Formula & Symmetry & System & Theory & Result \\
\hline
PdCuSn$_{4}$ & P4/mmm & - & PBEsol & formation energy per atom -0.2 eV atom⁻¹ \\
Pb$_{4}$GeSi$_{7}$ & P3m1 & - & PBEsol & electronic density of states near the Fermi level (within about 0.4 eV) 0.434 states/eV per atom \\
Cd$_{6}$S$_{5}$Te & R3 & under 6 GPa & HSE06 & computed lowest direct bandgap 2.136 eV \\
Cu$_{2}$ZnGeSTe$_{3}$ & Amm2 & - & r2SCAN & computed energy gap 0.0 eV \\